Calculated properties

Q: What does HSE06 give for a tungsten–hydrogen defect pair (W_{Hf}–H_{i}) in monoclinic hafnia (space group P21/c, No. 14) (charge -1, spin 1, about C1 symmetry, nucleus: O with 3 Hf at 2.15 to 2.19 Å and 1 W at 2.28 Å, 2.28 Å from the atom with the most spin)?
A: The ¹⁷O Fermi contact term is -7.64 MHz, the anisotropic part b of the ¹⁷O hyperfine interaction (A∥ = a_iso + 2b) is -2.66 MHz, the ¹⁷O nuclear quadrupole coupling e²Qq/h is -0.49 MHz, the quadrupolar asymmetry parameter η_Q is 0.70, the spin-up minus spin-down electron count in the atom's Voronoi cell is 0.057 electrons and the N_s↑ − N_s↓ in the atom's PAW sphere is 0.002 electrons.

Q: What does rev-vdW-DF2 give for the band of the O-H stretch of OH bonded to Hf (the highest in wavenumber of 3 such; one mode per cell) at the reacting site before the step Hf-O-H* + SiH(NMe2)3 → Hf-O-SiH(NMe2)2* + HNMe2 (earlier: HfCl4 binds at O-H and loses Cl as HCl, then H2O replaces the grafted group's Cl with OH, releasing HCl (three times)) on α-cristobalite SiO2(101) with a single-silanol density of 4.9 nm⁻² (slab model with a cell area of 1.6 nm²) (remark: such values missed their lab check in r2SCAN+rVV10)?
A: The harm. freq. is 3804 cm-1.